Simulation summary

formula  space group  case  functional  remark  result
Ga3Al2Sb3Bi2  R3m  -1% biaxial strain in the (0001) plane  DFT-PBEsol  -  energy relative to the unstrained structure 2.122 meV per atom; average in-plane normal stress (+ tensile, − compressive) -1.094 GPa
AlN  Fm-3m  +1% biaxial strain in the (111) plane  MEAM (force field)  -  energy relative to the unstrained structure 3.621 meV per atom; average in-plane normal stress (+ tensile, − compressive) 6.601 GPa
Pb₂BiTaO₆  Pmm2, no. 25  -  MACE-MPA-0 (machine-learned potential)  doubtful: it includes the strain energy of another functional's geometry  E_f -1.85 eV/atom
VMoS₂Se₂  P6̄m2, no. 187  -  PBE+D3(BJ)  -  mean atomic volume 18.2 Å3/atom